{"compound": "monoclinic MgCu2In2S5", "space_group": "Cc", "method": "DFT (PBEsol)", "energy relative to the Cm order [meV/atom]": -1.121}
{"compound": "tetragonal Nb3B2", "space_group": "P4/mbm", "system": "uniaxial strain ε = +1% along [110]", "method": "PET-MAD-S 1.6 (machine-learned potential)", "volume [Å³ per atom]": 12.8}
{"compound": "orthorhombic AlB3N3P", "space_group": "Amm2", "method": "SevenNet-0 (machine-learned potential)", "bulk modulus [GPa]": 127}
{"compound": "tetragonal RbAgC2", "space_group": "P42/mmc", "method": "r2SCAN meta-GGA", "mean electron effective mass [electron masses]": 0.41}